First-principles data

4H-SiC (P63mc), Ca on Si's site, 4H polytype, charge -2, on the Si site with 4 C at 1.88 to 1.89 Å, atom: C with 3 Si at 1.79 to 1.80 Å and 1 Ca at 2.24 Å, 2.2 Å from the defect / r²SCAN ΔSCF (remark: such values missed their lab check) / core-level C 1s binding-energy shift (relative to the same site in the perfect crystal) -2.26 eV / core-level C 1s binding-energy shift (relative to the mean over C's sites in the perfect crystal) -2.29 eV / initial-state part of the C 1s shift (relative to the same site in the perfect crystal) -2.22 eV / final-state (screening) part of the C 1s shift (relative to the same site in the perfect crystal) -0.04 eV
non-crystalline InGaZnO$_4$, O atom (bonded to 1 Ga and 3 Zn; 2.44 Å from the defect) at an O vacancy with one H 2.4 Å away (charge -1; as H on metal; the missing O was bonded to 3 In and 1 Ga; the metals nearest to the vacant site are Ga at 1.4 Å, In at 1.9 Å, In at 2.1 Å, In at 2.5 Å and Ga at 3.4 Å) / LAK on r²SCAN geometries (remark: such values missed their lab check; a learned potential made the glass; it may ionize in a larger cell; metals trap two of the electrons, and in HSE06 such forms are almost never as stable as charge +1) / quadrupole coupling C_Q of ¹⁷O -3.15 MHz
amorphous indium gallium zinc oxide with an atomic ratio of In:Ga:Zn = 1:1:2, O atom (neighbours Ga at 1.83 Å (which has 4 O), Zn at 1.98 Å (4 O), In at 2.11 Å (5 O)), no defects, quench #8, broadening = 1 eV, energy calibrated to expt. ZnO peak / r²SCAN with a full core hole (remark: not checked against measurements; a learned potential made the glass) / peak cross-section of the O K-edge absorption (1st of 2 peaks) 0.77 Mb / peak cross-section of the O K-edge absorption (2nd of 2 peaks) 0.85 Mb
gas-phase electron-impact dipolar dissociation of BBr$_3$(C4H8O) to BBr$_3$⁻ + C4H8O⁺ + e⁻, thf: tetrahydrofuran / CCSD(T)//ωB97X-D3(BJ) (remark: not checked against measurements) / thermochemical threshold energy at 0 K 9.38 eV